First-principles data

MoRu3Si4 in P-6m2 was studied in PBEsol, where its mean density of states in a window of roughly ±0.4 eV centred on E_F equals 0.526 states/eV per atom and its mixing energy relative to RuSi and MoSi in the P-6m2 structure equals -16.46 meV atom⁻¹.